Crystal, Space group, Functional, Remark, Magnetic moment per atom [μB/atom]
Al2N4ZnZr, "Pc, monoclinic", r2SCAN meta-GGA, -, 0.00
MoO8WZr, "P21, monoclinic", r2SCAN+rVV10, -, 0.00
ordered AlSe0.5S0.5, "R3m, rhombohedral", r2SCAN meta-GGA, -, 0.00
LiMg22Y6, "R3m, rhombohedral", r2SCAN meta-GGA, -, 0.00
C5Hf2MoNbZr, "P63mc, hexagonal", r2SCAN meta-GGA, -, 0.00
N6V7, "R-3, rhombohedral", r2SCAN meta-GGA, -, 0.00
MgNd2Pd2, "P4/mbm, tetragonal", r2SCAN meta-GGA, 4f moments left out, 0.00
Ge2O6Ti, "P42/mnm, tetragonal", r2SCAN meta-GGA, -, 0.00
Cd2ISb, "I-42d, tetragonal", r2SCAN+rVV10, -, 0.00
ordered CdTe0.75Se0.25, "Pmm2, orthorhombic", r2SCANh, -, 0.00
PtSnSr, "P-62m, hexagonal", DFT (PBEsol), -, 0.00
zinc-blende CRu, -, HSE06 hybrid DFT, -, 0.00